An O atom (neighbours Zn at 1.90 Å (which has 4 O), In at 2.08 Å (4 O), In at 2.18 Å (5 O); 2.62 Å from the defect) at interstitial H (charge -1; as H on metal; nearest metals In at 1.9 Å, In at 2.1 Å, Ga at 3.1 Å, Ga at 3.1 Å and Zn at 3.4 Å) in InGaZnO4 in a low-density amorphous state at 5.24 g/cm³ was studied in HSE06 on r2SCAN geometries (remark: such values missed their lab check; a learned potential made the glass; usually not the lowest form at this charge; the sign means little, as η is near 1), where its ¹⁷O NMR quadrupolar coupling parameter C_Q equals -4.34 MHz and its EFG asymmetry parameter η equals 0.92.